r2SCAN+rVV10 gives GaMe3 adsorbed on amorphous Ta2O5 with 4.7 OH per nm² (0.79 intact molecules per nm²) (remark: one small patch, and a learned potential made the glass; the surface is metastable, as it has a lower form) a shortest bond length between an Ga atom of the adsorbate and an O atom of the surface of 2.06 Å and a largest Ga-C bond length change upon adsorption of 0.028 Å.